Calculated properties

aqueous species Cu(C₂H₄NO₂)₃⁻, distorted square pyramidal, doublet, ligand bound by 3 amine N and 2 carboxyl O; ligand, in any protonation state: glycinate
functional: ωB97M-V/SMD//B3LYP-D4 with no outer waters
q_IAO(Cu): 1.34 e
mean intrinsic atomic orbital charge per glycinate ligand: -0.78 e
IAO charge on the most positive H: 0.339 e
unpaired spin population on the Cu atom: 0.69